Computed values

We ran SevenNet-0 (machine-learned potential) on Zr₂Hf₂C (space group P4/mmm, tetragonal) (remark: without LO-TO splitting) and found that its top zone-centre optical mode is 465 cm^-1.
When ZnCdMgSe₃ (space group Cm, monoclinic) is calculated with HISS, the V/N is 25.7 Å^3/atom.